We ran r²SCAN on TaZrMn4 (F-43m) (on the lattice of HfZrMn4) and found that its magnetic moment is 0.93 μB per atom.
We ran DFT-LDA on Sc2Te (I4/mmm) (-3% biaxial strain in the (001) plane) and found that its density of states within about 0.2 eV of the Fermi level is 0.795 states/eV per atom, its energy relative to the unstrained cell is 18.83 meV/atom and its mean in-plane stress, positive in tension is -5.186 GPa.
We ran GGA-PBEsol on Sr2HfSe4 (I4/mmm) and found that its shear modulus (Hill average) is 22.97 GPa, its Young's modulus (Hill average) is 60.50 GPa, its elastic constant C11 is 115.2 GPa, its elastic constant C12 is 21.92 GPa, its elastic constant C13 is 30.13 GPa and its elastic constant C33 is 102.0 GPa.
We ran DD-r²SCANH on LiCrO2 (Cmcm) and found that its magnetic moment is 0.00 μB per atom.